At the harmonic transition-state theory on optB88-vdW//rev-vdW-DF2 level, *N2O → *N2 + *O on C6H6*-precovered Mo(110), 1.7 C6H6* nm⁻² (slab cell with a surface area of 1.75 nm²) (remark: the same calculation in rev-vdW-DF2 missed its lab check on clean surfaces' barriers; an adsorbed state may be short-lived; it may split as it lands) shows a log10(kf/s⁻¹) at 200 °C of 13.0, a log10(kf/s⁻¹) at 300 °C of 13.1 and a log10(kf/s⁻¹) at 400 °C of 13.1.

At the harmonic transition-state theory on RPBE//rev-vdW-DF2 level, the reaction cyclo[CCH2CH2CHCHCH2CH2CH]* → cyclo[CCH2CH2CHCHCH2CHCH]* + H* on Rh(100) shows a log10(kf/s⁻¹) at 200 °C of 11.7, a log10(kf/s⁻¹) at 300 °C of 11.9, a log10(kf/s⁻¹) at 400 °C of 12.0 and a log10 of the reverse rate constant in s⁻¹ at 300 °C, per site at unit coverages of 6.9.

According to harmonic transition-state theory on RPBE//rev-vdW-DF2, the reaction Ru(Me-amd)2(CO)2* → Ru(Me-amd)2(CO)* + CO* on Ru(0001) precovered with 5.0 CH3 per nm² (1.59 nm² cell, Me-amd: N,N'-dimethylacetamidinate) (remark: may be too fast, as any rise to the separated fragments isn't counted; the reactant is unbound in this method, so this means little) has a log10(kf/s⁻¹) at 200 °C of 8.5, a log10(kf/s⁻¹) at 300 °C of 9.4 and a log10(kf/s⁻¹) at 400 °C of 10.1.

At the harmonic transition-state theory on rev-vdW-DF2 level, the reaction Ir(acac)(CO)2* + O* → Ir(acac)(CO)* + CO2* on Ir(100) (acac: acetylacetonate) (remark: this method missed its lab check on barriers; only an estimate, as no saddle converged) shows a log₁₀(k1/s⁻¹), forward step, per site with θ = 1 for each adsorbed reactant, T = 200 °C of -0.1, a log₁₀(k1/s⁻¹), forward step, per site with θ = 1 for each adsorbed reactant, T = 300 °C of 2.1, a log₁₀(k1/s⁻¹), forward step, per site with θ = 1 for each adsorbed reactant, T = 400 °C of 3.6 and a log10 of the reverse rate constant in s⁻¹ at 300 °C, per site at unit coverages of 4.6.